DFT results

## zinc-blende GeSi in F-43m, Ag on Ge's site, in the growth that favours it most, with chemical potentials relative to the elements of 0 eV for Ag and 0 eV for Ge
r²SCAN with HSE06 band edges results
remark: not checked against measurements
defect formation energy ΔH_D,q (q = 0, E_F = E_V): 2.57 eV
defect formation energy ΔH_D,q (q = -1, E_F = E_V): 3.16 eV
defect formation energy ΔH_D,q (q = -2, E_F = E_V): 4.13 eV
defect formation energy ΔH_D,q (q = -3, E_F = E_V): 5.72 eV
midgap formation energy: 2.57 eV

## gaseous YI3, name: yttrium triiodide
binary-encounter-Bethe (BEB) theory on Hartree-Fock orbitals with an ωB97M-V threshold results
remark: not checked against measurements; Hartree-Fock's electronic state may differ from DFT's
peak electron-impact TICS: 19.5 Å²
incident electron energy at maximum ionization cross section: 54 eV

## amorphous SiO2 with 4.1 OH per nm², reaction OH* + EtSH → SEt* + H2O (EtSH = ethanethiol), 1.45 nm² cell, gas at 10 Pa
transition-state theory on r²SCAN+rVV10 results
remark: this method missed its lab check on sticking probabilities; one patch of a glass that a learned potential made; the slab has a lower form
log10 of the site-normalized net reaction rate in s⁻¹ at 150 °C, with competing channels neglected: -13.1
log10 of the site-normalized net reaction rate in s⁻¹ at 250 °C, with competing channels neglected: -10.7
log10 of the site-normalized net reaction rate in s⁻¹ at 350 °C, with competing channels neglected: -9.0
log10 of the site-normalized net reaction rate in s⁻¹ at 450 °C, with competing channels neglected: -7.8

## 4H-SiC, vacancy on the carbon sublattice neighboring a phosphorus-for-carbon substitution, 4H polytype, charge 0, spin 1/2, on the hexagonal site of C and the quasi-cubic site of C, about Cs symmetry, nucleus: P with 4 Si at 2.14 to 2.26 Å, part of the defect, 3.4 Å from the atom with the most spin
HSE06 results
remark: this charge is never the stable one; the isotropic part lacks core polarization
A_iso(³¹P): -27.0 MHz
anisotropic part of the ³¹P hyperfine tensor, (A∥ − a_iso)/2: -1.34 MHz

## Nb5B6 in Cmmm, r2SCAN structure, axes a < c < b
r²SCAN + SOC + Boltzmann transport with a constant mean free path results
remark: the same calculation in r2SCAN missed its lab check
apparent carrier concentration from the magnitude of the mean Hall coefficient at 295 K: 2.14 ×10²² cm⁻³
Hall mobility at 295 K divided by the mean free path in nm: 2.29 cm² V⁻¹ s⁻¹

## oxygen migration along a Σ5 [001](310) symmetric tilt grain boundary of bcc-Mo
RPBE results
remark: the same calculation in r2SCAN missed its lab check
E_a along [001], with any defect formation energy included: 0.71 eV
E_a along [1-30], with any defect formation energy included: 0.85 eV

## single gas-phase pair of neutral Cl and Ti atoms, lowest electronic state found, head-on collision, by centre-of-mass energy
scalar-relativistic CCSD(T) results
remark: not checked against measurements; less sure, as one determinant describes the pair poorly
apsis of the collision at 1 eV: 1.647 Å
apsis of the collision at 3 eV: 1.581 Å

## Sc-doped polar orthorhombic ZrO2 (Pca2₁) with Sc on 6.25% of cation sites and charge-compensating vacancies on 1.56% of O sites, (111) film at +1% biaxial strain, one quasi-random Zr30Sc2O63 cell, lowest unconstrained path found for polarization reversal in 32 formula units
PBEsol results
remark: not checked against measurements
polarization reversal barrier: 26.3 meV per formula unit